Simulation summary

formula; space group; functional; remark; result
Cs₃HSe₂O₈ phase III; -; r²SCAN; -; "∂Eg/∂p 55.5 meV/GPa; calculated dE_g/d ln V -1.20 eV; calculated derivative of the smallest direct gap with respect to ln V -1.73 eV; bulk modulus 21.6 GPa"
Ba₂PdZn₃Sn₄; P4̄m2; r²SCAN; -; "optical absorption per unit volume of a small spherical particle in water between 400 and 700 nm 17 μm²/μm³; optical absorption per unit volume of a small spherical particle in water between 700 and 1350 nm 7.3 μm²/μm³"
YScZn₂Sn₂; P6₃/mmc; r²SCAN; -; "⟨V_Bader⟩(Y) 17.6 Å3; ⟨V_Bader⟩(Sc) 12.4 Å3; ⟨V_Bader⟩(Zn) 18.4 Å3; ⟨V_Bader⟩(Sn) 32.3 Å3"
BaCuPaSe₄; P2₁/m; r2SCAN+rVV10; -; "distance to the convex hull 10 meV atom⁻¹; cohesive energy per atom 4.94 eV per atom; theoretical density 6.92 g cm⁻³; ΔHf (incl. SOC) -1.520 eV per atom"
PdAl₂Cl₈; P2₁/c; r2SCAN+rVV10; -; electron effective mass 19.00 m0
Tl₃Pb₂UTe₆; C2/m; r2SCAN+rVV10; -; "electric field gradient Vzz at Pb -3.34 ×10²¹ V/m²; η of the EFG at Pb 0.70"
Ba₂Cu₁₂Zn₅; R3̄m; r²SCAN; -; "reflectance (λ = 450 nm) 59 %; reflectance (λ = 550 nm) 69 %; reflectance (λ = 633 nm) 76 %; reflectance (λ = 650 nm) 77 %"
TaV2Al; P4/mmm; r²SCAN; "With all its spins parallel, the crystal lies 170 meV per spin above this order in r2SCAN, which is far less than in the model. So its spins don't follow the model, and none of these values can be relied on; may be wrong, to judge by measurements"; "AFM–PM transition temperature TN 2090 K; mean-field transition temperature TMF 2700 K; paramagnetic Curie–Weiss temperature -1660 K; magnon bandwidth W 788 meV; maximum spin-wave velocity 200 km/s"